According to SevenNet-l3i5 (machine-learned potential), La5As4P in R-3m, #166 has an E_f of -1.61 eV/atom. At the PET-MAD-S 1.6 (machine-learned potential) level, Ba7Sb3N2 in I4/mmm, #139 shows an E_f of -1.09 eV/atom. According to LDA, Sr2SeI2 in R-3m (on the lattice of Sr2TeI2) has a shear modulus (VRH average) of 7.94 GPa, a Young's modulus (Voigt–Reuss–Hill average) of 18.92 GPa, a C11 of 34.04 GPa, a C12 of 5.93 GPa and a C13 of 4.00 GPa. According to r²SCAN, Mn2KF7 in Cmmm, #65 has a unit cell dimension a of 6.107 Å, a unit-cell parameter b of 11.82 Å, a c-axis length of 3.796 Å, a ρ_calc of 3.417 g/cm3 and an average nearest-neighbor distance of 1.965 Å. At the r²SCAN level, AuPd7 in Fm-3m, #225 shows a compression modulus of 181 GPa. According to r²SCAN, CaCu2HfS4 in I222 (at 3 GPa) has a threshold energy for strong absorption (10 per micrometer) of 1.974 eV, a R at 589 nm of 32.77 %, a refractive index n (λ = 589 nm) of 3.533, a 589 nm extinction coefficient of 0.686, a refractive index n (λ = 193 nm) of 1.935 and a 193 nm extinction coefficient of 1.945. According to HSE06, CoW5 in Cmmm, #65 (-2.25% uniaxial strain along [100], other dimensions held) (remark: doubtful) has an E(ε) − E(0) of 13.13 meV per atom and a uniaxial tensile stress (negative in compression) of -12.41 GPa. According to PBEsol, ZrPt3O in Pm-3m, #221 has a V/N of 15.5 Å³/atom.